Calculated properties

According to r²SCAN, a CuAu-ordered GaAlN2(100) slab in P-4m2, No. 115 (outermost layer AlN, subsurface GaN and, on the other side, outermost layer GaN, subsurface AlN) has a γ_avg of 2.28 J m⁻², an energy of occupied surface states above the valence band maximum of 0.34 eV, a surface LUMO depth below the bulk conduction band minimum of 0.30 eV and a half the trace of the mean surface stress tensor (tensile positive) of -0.8 N/m.

At the r²SCAN level, a L21 CuAuZn2(111) slab (outermost layer Cu, subsurface Zn and, on the other side, outermost layer Zn, subsurface Au) shows a γ_avg of 1.21 J m⁻² and a half the trace of the mean surface stress tensor (tensile positive) of 1.4 N/m.

According to r²SCAN+rVV10, the (110) surface of Zn2Sn2SbP3 in C2 (ending in P over Zn and, on the other side, ending in Zn over P) has a γ_avg of 0.90 J m⁻² and a half the trace of the mean surface stress tensor (tensile positive) of 1.1 N/m.

According to r²SCAN, a Sr2Mn3As2O2(110) slab in I4/mmm, No. 139 (outermost layer Mn (out of Mn2O2), subsurface Sr2MnAs2 and, on the other side, outermost layer MnO2 (out of Mn2O2), subsurface Sr2MnAs2) has a γ_avg of 1.49 J m⁻² and a half the trace of the mean surface stress tensor (tensile positive) of 0.9 N/m.

At the r²SCAN level, an YZrAs2(10-11) slab in R-3m, No. 166 (outermost layer Y, subsurface As and, on the other side, outermost layer As, subsurface Zr) shows a γ_avg of 1.50 J m⁻² and a half the trace of the mean surface stress tensor (tensile positive) of 0.8 N/m.

At the r²SCAN level, a Nb6MoMn(001) slab in I4/mmm, No. 139 (outermost layer 2 Nb, subsurface MoMn and, on the other side, outermost layer 2 Nb, subsurface 2 Nb and MoMn) shows a γ_avg of 2.84 J m⁻² and a half the trace of the mean surface stress tensor (tensile positive) of 2.7 N/m.

At the r²SCAN+rVV10 level, a Mg2Cd2Te3Se(11-1) slab in C2, No. 5 (outermost layer MgCdTeSe, subsurface Mg and, on the other side, outermost layer CdTe, subsurface Te) shows a γ_avg of 0.44 J m⁻² and a half the trace of the mean surface stress tensor (tensile positive) of 0.2 N/m.

According to r²SCAN, a Sc3C4(101) slab in P4/mnc, No. 128 (outermost layer ScC, subsurface C (out of ScC) and C and, on the other side, outermost layer Sc (out of ScC), subsurface C) has a γ_avg of 1.67 J m⁻² and a half the trace of the mean surface stress tensor (tensile positive) of 0.4 N/m.

According to r²SCAN+rVV10, an orthorhombic antiperovskite Ba3SiO(010) slab (outermost layer a half layer of Ba, subsurface O and, on the other side, outermost layer a half layer of Ba, subsurface BaSi) has a γ_avg of 0.82 J m⁻² and a half the trace of the mean surface stress tensor (tensile positive) of 0.3 N/m.

According to r²SCAN, the (001) surface of Sc2PtCuGa4 in Amm2 (ending in Sc over 2 Ga and Pt and, on the other side, ending in Sc over 2 Ga and Cu) has a γ_avg of 1.35 J m⁻² and a half the trace of the mean surface stress tensor (tensile positive) of 0.8 N/m.

At the r²SCAN level, a Mn5GeB2(110) slab in I4/mcm, No. 140 (outermost layer 2 Mn, subsurface Mn2Ge2 and, on the other side, outermost layer B, subsurface Mn4B2) shows a γ_avg of 2.00 J m⁻² and a half the trace of the mean surface stress tensor (tensile positive) of 0.5 N/m.

At the r²SCAN level, a Ca3ZnO4(210) slab in P4/mmm, No. 123 (outermost layer Ca2O2, subsurface CaZnO2 and, on the other side, outermost layer CaZnO2, subsurface Ca2O2) shows a γ_avg of 0.93 J m⁻², an energy of occupied surface states above the valence band maximum of 0.18 eV, a surface LUMO depth below the bulk conduction band minimum of 0.47 eV and a half the trace of the mean surface stress tensor (tensile positive) of 0.3 N/m.